Formula, Symmetry, Case, Method, Remark, Result
CoSi2, Fm-3m, "free-standing 0.71 nm thick (100) film, 5 atomic layers, both faces Si-terminated", PBEsol on rescaled r2SCAN geometries, not checked against measurements, energy per atom relative to the bulk crystal at 0 K (excess atoms referenced to diamond-structure Si) 0.395 eV/atom; surface energy per nominal area at 0 K (excess atoms referenced to diamond-cubic Si) 1.79 J/m2
CuAl2, I4/mcm, "free-standing 2.9 nm thick (100) film, 29 atomic layers, both faces Al-terminated and cut 1.09 Å above the next Al layer", r2SCAN, not checked against measurements, "per-atom excess energy E_exc vs. bulk (0 K, extra atoms vs. Al metal) 0.079 eV/atom; surface energy per nominal area at 0 K (excess atoms referenced to Al metal) 1.28 J/m2"
TiAl, P4/mmm, "free-standing 0.7 nm thick (110) film, indices of the four-atom cell, 5 atomic layers, both faces Al-terminated", r2SCAN, "not checked against measurements; magnetic here, unlike the bulk, perhaps spuriously", "per-atom excess energy E_exc vs. bulk (0 K, extra atoms vs. Al metal) 0.384 eV/atom; surface energy per nominal area at 0 K (excess atoms referenced to Al metal) 1.35 J/m2"
IrAl, Pm-3m, "free-standing 0.96 nm diameter [111] nanowire, 28 atoms per repeat, as Al14Ir14", r2SCAN, "not checked against measurements; magnetic here, unlike the bulk, perhaps spuriously", formation energy per atom relative to the parent bulk crystal at 0 K 0.911 eV/atom; effective surface energy γ_eff at 0 K (excess energy per nominal area) 2.61 J/m2
tetragonal MoSi2, "I4/mmm, no. 139", "isolated [110] wire in vacuum, 1.65 nm in diameter,, 72 atoms/cell, cell formula Mo24Si48", PBEsol on rescaled r2SCAN geometries, not checked against measurements, formation energy per atom relative to the parent bulk crystal at 0 K 0.535 eV/atom; effective surface energy γ_eff at 0 K (excess energy per nominal area) 2.65 J/m2
cubic Pt, "Fm-3m, no. 225", "isolated [110] wire in vacuum, 0.74 nm in diameter,, 8 atoms per unit cell", r2SCAN on rescaled PBEsol geometries, not checked against measurements, formation energy per atom relative to the parent bulk crystal at 0 K 1.070 eV/atom; effective surface energy γ_eff at 0 K (excess energy per nominal area) 2.09 J/m2
tetragonal NbAs, "I4_1md, no. 109", "substrate-free layer, 0.45 nm thick, parallel to the (112) plane, asymmetric slab of 4 atomic layers, Nb-terminated top surface", r2SCAN, not checked against measurements, formation energy per atom relative to the parent bulk crystal at 0 K 0.709 eV/atom; effective surface energy γ_eff at 0 K (excess energy per nominal area) 1.45 J/m2
orthorhombic PtSi, "Pnma, no. 62", "isolated [010] wire in vacuum, 0.46 nm in diameter,, 4 atoms/cell, cell formula Pt2Si2", RPBE on rescaled r2SCAN geometries, not checked against measurements; the relaxation wasn't fully converged, formation energy per atom relative to the parent bulk crystal at 0 K 1.053 eV/atom; effective surface energy γ_eff at 0 K (excess energy per nominal area) 1.26 J/m2
cubic W, "Im-3m, no. 229", "isolated [110] wire in vacuum, 0.43 nm in diameter,, 4 atoms per unit cell", r2SCAN, not checked against measurements, formation energy per atom relative to the parent bulk crystal at 0 K 3.348 eV/atom; effective surface energy γ_eff at 0 K (excess energy per nominal area) 3.58 J/m2
Al, Fm-3m, "free-standing 1.15 nm thick (111) film, 5 atomic layers", RPBE on rescaled r2SCAN geometries, not checked against measurements, formation energy per atom relative to the parent bulk crystal at 0 K 0.136 eV/atom; effective surface energy γ_eff at 0 K (excess energy per nominal area) 0.76 J/m2
cubic Al3Sc, "Pm-3m, no. 221", "substrate-free layer, 0.71 nm thick, parallel to the (111) plane, 3-layer slab", RPBE on rescaled r2SCAN geometries, not checked against measurements, formation energy per atom relative to the parent bulk crystal at 0 K 0.353 eV/atom; effective surface energy γ_eff at 0 K (excess energy per nominal area) 1.15 J/m2
Au, Fm-3m, "free-standing 2.38 nm thick (111) film, 10 atomic layers", r2SCAN, not checked against measurements, formation energy per atom relative to the parent bulk crystal at 0 K 0.080 eV/atom; effective surface energy γ_eff at 0 K (excess energy per nominal area) 0.87 J/m2
cubic NiSi2, "Fm-3m, no. 225", "substrate-free layer, 1.86 nm thick, parallel to the (111) plane, 18 atomic layers thick, Si surface and Ni subsurface layers on each side, 0.78 Å apart before relaxation", PBEsol on rescaled r2SCAN geometries, not checked against measurements, formation energy per atom relative to the parent bulk crystal at 0 K 0.109 eV/atom; effective surface energy γ_eff at 0 K (excess energy per nominal area) 1.25 J/m2
hexagonal Co, "P6_3/mmc, no. 194", "isolated [0001] wire in vacuum, 1.05 nm in diameter,, 33 atoms per unit cell", RPBE on rescaled PBEsol geometries, not checked against measurements, formation energy per atom relative to the parent bulk crystal at 0 K 0.581 eV/atom; effective surface energy γ_eff at 0 K (excess energy per nominal area) 2.24 J/m2
cubic NiAl, "Pm-3m, no. 221", "substrate-free layer, 3.04 nm thick, parallel to the (110) plane, 15-layer slab", PBEsol on rescaled r2SCAN geometries, not checked against measurements, formation energy per atom relative to the parent bulk crystal at 0 K 0.087 eV/atom; effective surface energy γ_eff at 0 K (excess energy per nominal area) 1.81 J/m2
cubic Mo, "Im-3m, no. 229", "isolated [100] wire in vacuum, 1.01 nm in diameter,, 16 atoms per unit cell", PBEsol on rescaled r2SCAN geometries, not checked against measurements, formation energy per atom relative to the parent bulk crystal at 0 K 1.273 eV/atom; effective surface energy γ_eff at 0 K (excess energy per nominal area) 3.32 J/m2
orthorhombic TiSi2, "Fddd, no. 70", "isolated [100] wire in vacuum, 0.95 nm in diameter,, axes chosen so that a < b < c, 24-atom Ti8Si16 repeat unit", r2SCAN, "not checked against measurements; partly reconstructed from the ideal cut; magnetic here, unlike the bulk, perhaps spuriously", formation energy per atom relative to the parent bulk crystal at 0 K 0.720 eV/atom; effective surface energy γ_eff at 0 K (excess energy per nominal area) 1.95 J/m2
NbP, I41md, "free-standing 0.42 nm diameter [110] nanowire, 4 atoms per repeat, as Nb2P2", PBEsol on rescaled r2SCAN geometries, not checked against measurements; the relaxation wasn't fully converged, formation energy per atom relative to the parent bulk crystal at 0 K 2.143 eV/atom; effective surface energy γ_eff at 0 K (excess energy per nominal area) 2.26 J/m2
Cu, Fm-3m, "free-standing 0.88 nm thick (110) film, 7 atomic layers", RPBE on rescaled r2SCAN geometries, not checked against measurements, formation energy per atom relative to the parent bulk crystal at 0 K 0.219 eV/atom; effective surface energy γ_eff at 0 K (excess energy per nominal area) 1.29 J/m2
Os, P63/mmc, "free-standing 2.38 nm thick (0001) film, 11 atomic layers", PBEsol on rescaled r2SCAN geometries, not checked against measurements, formation energy per atom relative to the parent bulk crystal at 0 K 0.248 eV/atom; effective surface energy γ_eff at 0 K (excess energy per nominal area) 3.38 J/m2
hexagonal NbSi2, "P6_222, no. 180", "substrate-free layer, 0.44 nm thick, parallel to the (0001) plane, 2-layer slab", RPBE on rescaled r2SCAN geometries, not checked against measurements, formation energy per atom relative to the parent bulk crystal at 0 K 0.825 eV/atom; effective surface energy γ_eff at 0 K (excess energy per nominal area) 1.95 J/m2
cubic RuSi, "Pm-3m, no. 221", "substrate-free layer, 1.77 nm thick, parallel to the (111) plane, 21-layer slab, Si-terminated on both sides", PBEsol on rescaled r2SCAN geometries, not checked against measurements, energy per atom relative to the bulk crystal at 0 K (excess atoms referenced to diamond-structure Si) 0.140 eV/atom; surface energy per nominal area at 0 K (excess atoms referenced to diamond-cubic Si) 1.60 J/m2
WC, P-6m2, "free-standing 1.75 nm thick (11-20) film, 12 atomic layers", RPBE on rescaled r2SCAN geometries, not checked against measurements, formation energy per atom relative to the parent bulk crystal at 0 K 0.265 eV/atom; effective surface energy γ_eff at 0 K (excess energy per nominal area) 3.50 J/m2
hexagonal Ru, "P6_3/mmc, no. 194", "substrate-free layer, 1.07 nm thick, parallel to the (0001) plane, 5-layer slab", r2SCAN, not checked against measurements, formation energy per atom relative to the parent bulk crystal at 0 K 0.452 eV/atom; effective surface energy γ_eff at 0 K (excess energy per nominal area) 2.85 J/m2
tetragonal WSi2, "I4/mmm, no. 139", "isolated [100] wire in vacuum, 1.65 nm in diameter,, 51 atoms/cell, cell formula W17Si34", RPBE on rescaled r2SCAN geometries, not checked against measurements, formation energy per atom relative to the parent bulk crystal at 0 K 0.492 eV/atom; effective surface energy γ_eff at 0 K (excess energy per nominal area) 2.37 J/m2
Ag, Fm-3m, "free-standing 1.42 nm thick (111) film, 6 atomic layers", r2SCAN, not checked against measurements, formation energy per atom relative to the parent bulk crystal at 0 K 0.139 eV/atom; effective surface energy γ_eff at 0 K (excess energy per nominal area) 0.91 J/m2
cubic Ir, "Fm-3m, no. 225", "isolated [110] wire in vacuum, 0.82 nm in diameter,, 10 atoms per unit cell", r2SCAN, "not checked against measurements; magnetic here, unlike the bulk, perhaps spuriously", formation energy per atom relative to the parent bulk crystal at 0 K 1.390 eV/atom; effective surface energy γ_eff at 0 K (excess energy per nominal area) 3.18 J/m2
CoAl, Pm-3m, "free-standing 0.96 nm diameter [100] nanowire, 18 atoms per repeat, as Al9Co9", PBEsol, not checked against measurements, formation energy per atom relative to the parent bulk crystal at 0 K 0.850 eV/atom; effective surface energy γ_eff at 0 K (excess energy per nominal area) 2.89 J/m2